{"formula": "AgSc₂AsSe₂", "sg": "I4̄m2, no. 119", "xc": "DFT-PBEsol", "elastic constant C13 [GPa]": 52.33, "elastic constant C33 [GPa]": 55.16, "elastic constant C44 [GPa]": 7.15, "Poisson's ratio (Hill average)": 0.444, "longitudinal speed of sound in a polycrystal [km/s]": 3.819, "transverse speed of sound in a polycrystal [km/s]": 1.209}
{"formula": "HfCr4Zn3", "sg": "P4/mmm", "xc": "DFT-PBEsol", "remark": "not the ground state", "elastic constant C13 [GPa]": 83.55, "elastic constant C33 [GPa]": 154.1, "elastic constant C44 [GPa]": 88.06, "largest spin moment on one atom [μB]": 3.121, "Poisson's ratio (Hill average)": 0.257, "longitudinal speed of sound in a polycrystal [km/s]": 4.919}
{"formula": "PbSrSTe", "sg": "R3m, no. 160", "xc": "hybrid DFT (HSE06)", "elastic constant C13 [GPa]": 30.86, "elastic constant C33 [GPa]": 65.70, "elastic constant C44 [GPa]": 32.93, "Poisson's ratio (Hill average)": 0.263, "longitudinal speed of sound in a polycrystal [km/s]": 3.542, "transverse speed of sound in a polycrystal [km/s]": 2.010}
{"formula": "In₃AlGa₂P₃Sb₃", "sg": "P31m, no. 157", "xc": "DFT (r2SCAN)", "elastic constant C13 [GPa]": 27.91, "elastic constant C33 [GPa]": 132.4, "elastic constant C44 [GPa]": 25.94, "Poisson's ratio (Hill average)": 0.268, "Vickers hardness (empirical estimate) [GPa]": 5.020, "longitudinal speed of sound in a polycrystal [km/s]": 4.619}